Computed values

1. Co<sub>2</sub>PtNiGe<sub>8</sub> (C2/m): PBEsol formation enthalpy -0.26 eV per atom
2. AgSnN (P6<sub>3</sub>mc): LDA formation enthalpy 0.21 eV per atom
3. SrMgTi2O6 (Fm-3m): MACE-MPA-0 (machine-learned potential) formation enthalpy -2.97 eV per atom
4. ZrPtS<sub>4</sub> (P2/m): r2SCAN+SOC (remark: doubtful: it includes the strain energy of another functional's geometry) formation enthalpy -1.02 eV per atom